According to r2SCAN+rVV10, isolated Zr atom on defective free-standing ML 1T-HfSe2 (one V_Se, upper Se sublayer) (remark: this method missed its lab check; may not be converged) has an energy of the transition state for crossing the sheet, with the free atom as zero of -2.77 eV, a saddle-point energy for Zr permeation through the sheet, relative to bulk Zr of 3.19 eV and an energy difference between the penetration transition state and an adatom on the pristine sheet, positive if the transition state is higher of 1.71 eV. At the HSE06+rVV10 on r2SCAN+rVV10 geometries level, single Hf atom on S-deficient freestanding monolayer 1T-TiS2, with a closest pair of S atoms removed from the top and bottom surfaces (remark: the same calculation in r2SCAN+rVV10 missed its lab check; the empty opening is metastable) shows an energy of the transition state for crossing the sheet, with the free atom as zero of -5.92 eV and an energy difference between the penetration transition state and an adatom on the pristine sheet, positive if the transition state is higher of 0.25 eV. At the RPBE-D3(0) on r2SCAN+rVV10 geometries level, single B atom on free-standing 1H-MoS2 (monolayer), O_S substitutional defect on the upper face (remark: r2SCAN+rVV10 missed the one such barrier measured; bonds of the sheet break open; partly strain, at r2SCAN+rVV10's lattice constant) shows an energy at the translocation transition state referenced to the gas-phase atom of -1.48 eV and a transmission transition-state energy referenced to the adsorbed atom on the undefected layer of 1.28 eV. According to HSE06-D3(BJ) on r2SCAN+rVV10 geometries, one Si atom on free-standing monolayer h-BN with a four-atom hole (one B and its three neighbours) (remark: r2SCAN+rVV10 missed the one such barrier measured; bonds of the sheet break open; partly strain, at r2SCAN+rVV10's lattice constant) has an energy at the translocation transition state referenced to the gas-phase atom of -1.21 eV and a transmission transition-state energy referenced to the adsorbed atom on the undefected layer of -0.43 eV. According to rev-vdW-DF2 on r2SCAN+rVV10 geometries, a lone Se atom on unsupported graphene having a 21.8° tilt boundary of pentagon-heptagon defects (remark: r2SCAN+rVV10 missed the one such barrier measured; bonds of the sheet break open; partly strain, at r2SCAN+rVV10's lattice constant) has an energy at the translocation transition state referenced to the gas-phase atom of 5.53 eV. At the rev-vdW-DF2 on r2SCAN+rVV10 geometries level, one Ca atom on free-standing monolayer 1T-SnS2 with two S vacancies, one in each face and as close as they can be (remark: the same calculation in r2SCAN+rVV10 missed its lab check; may not be converged) shows an energy of the transition state for crossing the sheet, with the free atom as zero of -2.36 eV and an energy difference between the penetration transition state and an adatom on the pristine sheet, positive if the transition state is higher of 1.55 eV. At the rev-vdW-DF2 on r2SCAN+rVV10 geometries level, single Re atom on Se-deficient freestanding monolayer 1T-PtSe2, with a closest pair of Se atoms removed from the top and bottom surfaces (remark: the same calculation in r2SCAN+rVV10 missed its lab check; may not be converged) shows an energy of the transition state for crossing the sheet, with the free atom as zero of -4.49 eV. At the RPBE-D3(0) on r2SCAN+rVV10 geometries level, a lone S atom on free-standing 2D h-BN with a 6-atom ring vacancy, the pore rim of 6 atoms each carrying one H (remark: r2SCAN+rVV10 missed the one such barrier measured; bonds of the sheet break open; partly strain, at r2SCAN+rVV10's lattice constant) shows an energy at the translocation transition state referenced to the gas-phase atom of 0.62 eV and a transmission transition-state energy referenced to the adsorbed atom on the undefected layer of 1.34 eV. At the RPBE-D3(0) on r2SCAN+rVV10 geometries level, atomic hydrogen (one atom) on a freestanding monolayer h-BN nanosheet with a single B-site vacancy (remark: r2SCAN+rVV10 missed the one such barrier measured; the top is no saddle, but the path's highest minimum; partly strain, at r2SCAN+rVV10's lattice constant) shows an energy at the translocation transition state referenced to the gas-phase atom of -4.90 eV, a saddle-point energy for passage through the sheet, referenced to ½ H2 of -2.62 eV and a transmission transition-state energy referenced to the adsorbed atom on the undefected layer of -4.85 eV. At the HSE06+rVV10 on r2SCAN+rVV10 geometries level, one Zr atom on free-standing monolayer 1T-PtS2 with two S vacancies, one in each face and as close as they can be (remark: the same calculation in r2SCAN+rVV10 missed its lab check; may not be converged; the empty opening is metastable) shows an energy of the transition state for crossing the sheet, with the free atom as zero of -7.60 eV and an energy difference between the penetration transition state and an adatom on the pristine sheet, positive if the transition state is higher of -1.75 eV. According to r2SCAN+rVV10, one Nb atom on free-standing monolayer 1T-TiS2 with one S vacancy in the upper face (remark: this method missed its lab check) has an energy of the transition state for crossing the sheet, with the free atom as zero of -3.94 eV, a saddle-point energy for Nb permeation through the sheet, relative to bulk Nb of 2.82 eV and an energy difference between the penetration transition state and an adatom on the pristine sheet, positive if the transition state is higher of 1.67 eV. According to r2SCAN+rVV10, one Sr adatom on defective free-standing monolayer 1T-PtSe2 (one Pt vacancy) (remark: this method missed its lab check; the atom pulls one of the sheet's from its place) has an energy of the transition state for crossing the sheet, with the free atom as zero of -3.76 eV, a saddle-point energy for Sr permeation through the sheet, relative to bulk Sr of -1.78 eV and an energy difference between the penetration transition state and an adatom on the pristine sheet, positive if the transition state is higher of -0.98 eV. According to RPBE-D3(0) on r2SCAN+rVV10 geometries, a single Br atom on free-standing graphene with a divacancy whose 4 edge carbons are substituted by O (remark: r2SCAN+rVV10 missed the one such barrier measured; bonds of the sheet break open; partly strain, at r2SCAN+rVV10's lattice constant) has an energy at the translocation transition state referenced to the gas-phase atom of 1.99 eV, a saddle-point energy for passage through the sheet, referenced to ½ Br2 of 3.10 eV and a transmission transition-state energy referenced to the adsorbed atom on the undefected layer of 2.79 eV. At the rev-vdW-DF2 on r2SCAN+rVV10 geometries level, one Ca atom on a free-standing trigonal-prismatic (1H) WS2 monolayer missing two adjacent S atoms from its upper face (remark: the same calculation in r2SCAN+rVV10 missed its lab check) shows an energy of the transition state for crossing the sheet, with the free atom as zero of 3.69 eV and an energy difference between the penetration transition state and an adatom on the pristine sheet, positive if the transition state is higher of 4.55 eV.